First-principles data

With harmonic transition-state theory on optB88-vdW//rev-vdW-DF2, we obtain for the surface reaction NH3* + O* ⟶ NH2* + OH* on the Al/Ir-terminated IrAl(110) slab (remark: the same calculation in rev-vdW-DF2 missed its lab check on barriers; the saddle has no imaginary mode on a rigid slab) a log10(kf/s⁻¹) at 200 °C, per site at unit coverages of 3.4, a log10(kf/s⁻¹) at 300 °C, per site at unit coverages of 4.9, a log10(kf/s⁻¹) at 400 °C, per site at unit coverages of 5.9 and a base-10 logarithm of the per-site reverse rate constant in s⁻¹ at 300 °C and unit coverages of 7.2.